DFT results

calcium- and zirconium-codoped wurtzite AlN, with 8.33% and 8.33% of cation sites occupied, respectively, (0001)-oriented film at -2% biaxial strain, single Al40Ca4Zr4N48 special quasirandom structure | r2SCAN+rVV10 (remark: this method missed its lab check) | piezoelectric coupling coefficient k_t^2: 4.8 %
wurtzite Al0.83Sc0.17N with Y on 8.33% of the cation sites, stress-free, one quasi-random Al36Sc8Y4N48 cell | PBEsol (remark: the same calculation in r2SCAN+rVV10 missed its lab check) | piezoelectric coupling coefficient k_t^2: 16.8 %
magnesium- and tantalum-codoped wurtzite AlN, with 16.7% and 8.33% of cation sites occupied, respectively, (0001)-oriented film at 0% biaxial strain, single Al36Mg8Ta4N48 special quasirandom structure | PBEsol (remark: the same calculation in r2SCAN+rVV10 missed its lab check) | piezoelectric coupling coefficient k_t^2: 12.3 %
As-doped wurtzite GaN (2.08% anion substitution), supercell of Ga48N47As, σ_ij = 0 for all components | r2SCAN (remark: not checked against measurements) | piezoelectric coupling coefficient k_t^2: 1.2 %
wurtzite Al0.75Sc0.25N with titanium substituted on 18.8% of cation sites and a compensating cation-vacancy concentration of 6.25% of cation sites, zero external stress, random alloy modelled by one Al24Sc12Ti9N48 SQS | r2SCAN (remark: the same calculation in r2SCAN+rVV10 missed its lab check) | piezoelectric coupling coefficient k_t^2: 30.3 %
wurtzite AlN with 25% La on the cation sublattice, zero external stress, random alloy modelled by one Al36La12N48 SQS | r2SCAN (remark: the same calculation in r2SCAN+rVV10 missed its lab check) | piezoelectric coupling coefficient k_t^2: 3.0 %
wurtzite AlN with 25% Sc on the cation sublattice, the Sc atoms filling neighboring basal planes in turn, supercell of Al36Sc12N48, σ_ij = 0 for all components | HSE06 (remark: the same calculation in r2SCAN+rVV10 missed its lab check) | piezoelectric coupling coefficient k_t^2: 6.7 %
wurtzite AlN with Gd on 41.7% of the cation sites, stress-free, one quasi-random Al28Gd20N48 cell | PBEsol (remark: the same calculation in r2SCAN+rVV10 missed its lab check) | piezoelectric coupling coefficient k_t^2: 13.2 %